Calculated properties

We ran r2SCAN+rVV10 with independent particles and HSE06's gap, at long wavelengths on TlCaI3 (Cmcm) (gap: HSE06, wavelength: 589, thickness: 500) and found that its long-wave refractive index by independent particles is 2.14 and its long-wave birefringence by independent particles is 0.023. When GaPO$_4$ (C2, #5) (gap: HSE06, wavelength: 589, thickness: 500) is calculated with r2SCAN with independent particles and HSE06's gap, at long wavelengths, the long-wave refractive index by independent particles is 1.46 and the long-wave birefringence by independent particles is 0.006. When GaPO4 (cristobalite type) is measured, the refractive index is 1.56 (at 589 nm). When Cs$_3$NaPd$_2$H$_4$ (cesium sodium palladium hydride) (Cmcm, #63) (gap: HSE06, wavelength: 589, thickness: 500) is calculated with r2SCAN with independent particles and HSE06's gap, at long wavelengths, the long-wave refractive index by independent particles is 2.30 and the long-wave birefringence by independent particles is 0.441. When CuFeCl$_4$ (copper iron chloride) (C2/c, #15) (gap: HSE06, wavelength: 589, thickness: 500) is calculated with r2SCAN+U with independent particles and HSE06's gap, at long wavelengths, the long-wave refractive index by independent particles is 2.18 and the long-wave birefringence by independent particles is 0.200. We ran r2SCAN with independent particles and G0W0's gap, at long wavelengths on Rb$_2$ZrO$_3$ (rubidium zirconium oxide) (Cmc2$_1$, #36) (gap: G0W0, wavelength: 589, thickness: 500) and found that its long-wave refractive index by independent particles is 1.72 and its long-wave birefringence by independent particles is 0.053. When MnPO3F (P63mc) (gap: HSE06, wavelength: 589, thickness: 500) is calculated with r2SCAN+rVV10 with independent particles and HSE06's gap, at long wavelengths, the long-wave refractive index by independent particles is 1.62 and the long-wave birefringence by independent particles is 0.002. When K$_2$LiTlCl$_6$ (potassium lithium thallium chloride) (Fm-3m, #225) (gap: HSE06, wavelength: 589, thickness: 500) is calculated with r2SCAN+rVV10 with independent particles and HSE06's gap, at long wavelengths, the long-wave refractive index by independent particles is 1.78 and the long-wave birefringence by independent particles is 0.000. We ran r2SCAN with independent particles and HSE06's gap, at long wavelengths on CdTiO$_3$ (cadmium titanium oxide) (R3c, #161) (gap: HSE06, wavelength: 589, thickness: 500) and found that its long-wave refractive index by independent particles is 2.28 and its long-wave birefringence by independent particles is 0.116. We ran r2SCAN+rVV10 with independent particles and HSE06's gap, at long wavelengths on Bi2O2(SeO3) (Cc) (gap: HSE06, wavelength: 589, thickness: 500) and found that its long-wave refractive index by independent particles is 2.32 and its long-wave birefringence by independent particles is 0.038. We ran r2SCAN with independent particles and G0W0's gap, at long wavelengths on CsPH$_2$ (P2$_1$/m, #11) (gap: G0W0, wavelength: 589, thickness: 500) and found that its long-wave refractive index by independent particles is 1.67 and its long-wave birefringence by independent particles is 0.066. We ran r2SCAN+U with independent particles and HSE06's gap, at long wavelengths on Na$_3$Mn$_2$O$_5$ (sodium manganese oxide) (P-1, #2) (gap: HSE06, wavelength: 589, thickness: 500) and found that its long-wave refractive index by independent particles is 2.15 and its long-wave birefringence by independent particles is 0.123. When chalcopyrite BeSiAs2 (I-42d) (gap: HSE06, wavelength: 589, thickness: 500) is calculated with r2SCAN+rVV10 with independent particles and HSE06's gap, at long wavelengths, the long-wave refractive index by independent particles is 3.06 and the long-wave birefringence by independent particles is 0.005. When Lu$_2$SbSe$_3$I$_3$ (Cm, #8) (gap: HSE06, wavelength: 589, thickness: 500) is calculated with r2SCAN with independent particles and HSE06's gap, at long wavelengths, the long-wave refractive index by independent particles is 2.62 and the long-wave birefringence by independent particles is 0.133. We ran r2SCAN with independent particles and G0W0's gap, at long wavelengths on Ca$_2$GeSiN$_4$ (I-4, #82) (gap: G0W0, wavelength: 589, thickness: 500) and found that its long-wave refractive index by independent particles is 2.12 and its long-wave birefringence by independent particles is 0.053. When La$_2$SeS$_2$ (Pnma, #62) (gap: G0W0, wavelength: 589, thickness: 500) is calculated with r2SCAN with independent particles and G0W0's gap, at long wavelengths, the long-wave refractive index by independent particles is 2.61 and the long-wave birefringence by independent particles is 0.066. We ran r2SCAN with independent particles and HSE06's gap, at long wavelengths on CsMgIrF6 (Imma) (gap: HSE06, wavelength: 589, thickness: 500) and found that its long-wave refractive index by independent particles is 1.57 and its long-wave birefringence by independent particles is 0.062. When NaBaH$_3$ (sodium barium hydride) (I4/mcm, #140) (gap: HSE06, wavelength: 589, thickness: 500) is calculated with r2SCAN with independent particles and HSE06's gap, at long wavelengths, the long-wave refractive index by independent particles is 1.93 and the long-wave birefringence by independent particles is 0.040.